[DFT (r2SCAN)] Na2Au [I4/mcm, #140]: calculated band gap = 0.0 eV
[DFT-PBE] beta-PbO2 [P42/mnm], -3% uniaxial strain along [001]: calculated band gap = 0.0 eV; vs measured: unstrained PbO2 (β, P42/mnm): optical gap 1.7 eV
[MS2] ZrTiNb2N4 [R3m, #160], ε_biax = +1% in the (0001) plane: calculated band gap = 0.0 eV
[DFT (r2SCAN)] Ca6P3Br2Cl [P31m]: calculated band gap = 2.3 eV